First-principles data

When RaTeO3 [P21/m] is calculated with DFT-r2SCAN, the Bader partial charge averaged over Ra sites is 1.70 e, the Bader partial charge averaged over Te sites is 2.19 e and the Bader partial charge averaged over O sites is -1.30 e.